DFT results

Crystal & System & Functional & Remark & Net spin on the atom (in its Voronoi cell) [electrons] \\
\hline
silicon & substitutional gold impurity, charge +1, spin 1, about Cs symmetry, nucleus: Si with 3 Si at 2.33 to 2.38 Å and 1 Au at 2.44 Å, 2.44 Å from the atom with the most spin, mean of 2 alike & PBEsol on HSE06 geometries & the ground state is unsure & 0.173 \\
4H-silicon carbide & complex formed by oxygen replacing carbon and phosphorus replacing silicon, 4H polytype, charge +2, spin 1/2, on the hexagonal site of C and the quasi-cubic site of Si, about Cs symmetry, nucleus: Si with 4 C at 1.86 to 1.91 Å, 2.9 Å from the atom with the most spin, mean of 2 alike & DD-PBE0 on HSE06 geometries & - & 0.028 \\